Simulation summary

Crystal  Symmetry  System  Theory  Result
B2 IrAl  -  -  GGA-PBE  B0 232 GPa
trigonal Al1 C2 Nb1  P3m1  -  r²SCAN  mean atomic volume 12.5 Å^3/atom
LaPbTe2  P4/mmm  -  rev-vdW-DF2  mean atomic volume 35.3 Å^3/atom
rhombohedral calcium cyanamide  R-3m  -  PBE0@PBE  calculated Eg (direct) 6.373 eV
SrSi2  P-3m1  -  GGA-PBEsol  average DOS within approximately ±0.2 eV of the Fermi level 0.236 states/eV per atom; average electron speed at the Fermi level 6.206 10⁵ m/s; G_VRH 35.71 GPa; Young's modulus (Voigt–Reuss–Hill average) 89.20 GPa; elastic modulus C11 132.8 GPa; elastic modulus C12 49.78 GPa
γ-titanium aluminide  P4/mmm  external pressure of 15 GPa  DFT-LDA  mean atomic volume 13.8 Å^3/atom
vacancy-ordered double perovskite cesium hexabromotellurate  -  -  GGA-PBEsol  softest optical mode frequency at q = 0 (negative if unstable) 28.63 1/cm
AlB2-type titanium diboride  -  +1% biaxial strain parallel to (0001)  r²SCAN  average DOS within approximately ±0.2 eV of the Fermi level 0.128 states/eV per atom; direction-averaged Drude plasma frequency 3.549 eV; intraband plasma energy for polarisation parallel to the c axis 3.323 eV; orientationally averaged ρλ figure of merit 23.89 10⁻¹⁶ Ω m²; (ρλ)_ab 22.05 10⁻¹⁶ Ω m²; ρ × λ parallel to the c axis 28.69 10⁻¹⁶ Ω m²